Simulation summary

compound, space group, method, remark, result
CsUBr5, C2/c, r²SCAN+U shifted to the HSE06 gap, -, direct absorption onset at α = 1 μm⁻¹ 3.75 eV; calculated blueshift of the absorption onset from the bandgap 0.57 eV; direct absorption onset at α = 10 μm⁻¹ 4.05 eV; direct optical absorption coefficient α at λ = 589 nm 0.00 per μm; maximum theoretical PV efficiency for a 0.5-micrometer-thick absorber (direct absorption only) 0.6 %
Rh2Pt8Sb, C2/m, DFT (r2SCAN), -, orbital-resolved DOS at EF for Rh 4d (eV⁻¹ per Rh atom) 1.63; orbital-resolved DOS at EF for Pt 5d (eV⁻¹ per Pt atom) 0.96; orbital-resolved DOS at EF for Sb 5s (eV⁻¹ per Sb atom) 0.13; orbital-resolved DOS at EF for Sb 5p (eV⁻¹ per Sb atom) 0.20
Ca2PaS4, Pbam, DFT (r2SCAN), -, calculated minimum direct energy gap 0.74 eV; calculated Eg (with SOC) 0.63 eV
Na5Tb4Si4O16F, I-4, hybrid DFT (HSE06), 4f levels left out, calculated band-gap energy 6.62 eV
CaScMo2O8, "I-4, #82", r²SCAN+U shifted to the HSE06 gap, -, calculated blueshift of the absorption onset from the bandgap 0.06 eV; direct absorption onset at α = 10 μm⁻¹ 2.00 eV; direct optical absorption coefficient α at λ = 589 nm 5.5 per μm; maximum theoretical PV efficiency for a 0.5-micrometer-thick absorber (direct absorption only) 15.4 %
MnSb2Te4, C2/m, r²SCAN+rVV10, -, maximum sphere-projected spin moment 4.39 μB
C14H21NO4, P-1, hybrid DFT (HSE06), -, calculated minimum direct energy gap 3.63 eV; calculated Eg (with SOC) 3.59 eV
Ti2MnPt, "P4/mmm, #123", DFT (r2SCAN), -, orbital-resolved DOS at EF for Ti 3d (eV⁻¹ per Ti atom) 0.91; orbital-resolved DOS at EF for Mn 3d (eV⁻¹ per Mn atom) 0.72; orbital-resolved DOS at EF for Pt 5d (eV⁻¹ per Pt atom) 0.33
Rb8Ni3O8, "C2/m, #12", r²SCAN+U shifted to the HSE06 gap, -, refractive index extrapolated to infinite wavelength 1.73; electronic dielectric constant 2.99; RI at 589 nm 1.80; birefringence Δn at long wavelengths 0.249; birefringence (λ = 589 nm) 0.336; direct absorption onset at α = 1 μm⁻¹ 2.72 eV
La4Mg5Co2, P2/m, DFT (r2SCAN), -, width of the photon-energy range with hyperbolic dispersion 0.00 eV; avg. Im ε_inter for λ from 800 to 2500 nm 44
Ag2CrV2S6, "C2/m, #12", DFT (r2SCAN), -, shear modulus μ 17.1 GPa; Young's modulus E 46.7 GPa; Poisson's ratio σ 0.37; density ρ 4.26 g cm⁻³; bulk modulus −V(∂P/∂V) 57.0 GPa; universal anisotropy index (5G_V/GR + KV/KR − 6) 22
Y2CrGaC, "P4/mmm, #123", DFT (r2SCAN), -, unscreened Drude plasma frequency ħω_p 2.64 eV; minimum Drude plasma frequency over polarization directions 2.20 eV; position of the lowest plasmon resonance 14.39 eV; solar energy absorption of an opaque layer 51 %; visible light transmittance of a 10 nm film 25 %; width of the photon-energy range with hyperbolic dispersion 0.00 eV
Ca3LaSe4, "I4/mmm, #139", r²SCAN+rVV10, -, volume-normalized absorption cross section of a small nanosphere in water (400–700 nm) 2.7 μm²/μm³; volume-normalized absorption cross section of a small nanosphere in water (700–1350 nm) 22 μm²/μm³
V6AuGe, "Pm-3, #200", DFT (r2SCAN), -, bulk modulus 147 GPa
Ca3Zn4P2, "P-62m, #189", DFT (r2SCAN), -, formation energy from the elements -0.73 eV/atom
Sr2AuSb, "Fm-3m, #225", r²SCAN+rVV10, -, C11 90.3 GPa; C12 19.1 GPa; C44 20.6 GPa
Cs2SrHgCl6, Fm-3m, r²SCAN+rVV10, -, mean Bader basin volume V_Bader of Cs 40.8 Å³; mean Bader basin volume V_Bader of Sr 17.7 Å³; mean Bader basin volume V_Bader of Hg 18.8 Å³; mean Bader basin volume V_Bader of Cl 34.1 Å³
C12H16OSe2, P-1, r²SCAN+rVV10 shifted to the HSE06 gap, -, index of refraction at 589 nm for light polarized 35° from the c-axis 1.76; 589 nm refractive index along an indicatrix axis inclined at 55° to b 1.86; refractive index at 589 nm for light polarized at 42° to a 2.01
Cu2HfS3, P21/m, r²SCAN+rVV10, -, mdh* 4.0 m₀; effective density of states in the valence band at room temperature 2e+20 cm^-3; splitting of the top two valence bands 0.54 eV
K3OsO4(OH)2, "P21/m, #11", DFT (r2SCAN), -, mean Bader basin volume V_Bader of K 19.7 Å³; mean Bader basin volume V_Bader of Os 9.9 Å³; mean Bader basin volume V_Bader of O 16.4 Å³; mean Bader basin volume V_Bader of H 2.3 Å³
Cu2InSe2S, Cc, DFT (r2SCAN), -, closest Cu–S contact distance 2.28 Å; closest Cu–Se contact distance 2.38 Å; closest In–S contact distance 2.52 Å
BaSbTe3, "P212121, #19", r²SCAN+rVV10, -, splitting of the top two valence bands 0.00 eV
MoMnFe2, F-43m, DFT (r2SCAN), -, orbital-resolved DOS at EF for Mo 4d (eV⁻¹ per Mo atom) 0.82; orbital-resolved DOS at EF for Mn 3d (eV⁻¹ per Mn atom) 0.65; orbital-resolved DOS at EF for Fe 3d (eV⁻¹ per Fe atom) 0.45
Ti2GaSb3, "P-4m2, #115", DFT (r2SCAN), -, number of 3d electrons per titanium atom in filled states 3.0; barycentre of the filled part of the Ti 3d band referenced to the Fermi energy -1.49 eV; number of 4s electrons per gallium atom in filled states 1.2; barycentre of the filled part of the Ga 4s band referenced to the Fermi energy -6.51 eV; number of 4p electrons per gallium atom in filled states 2.3; number of 5s electrons per antimony atom in filled states 1.6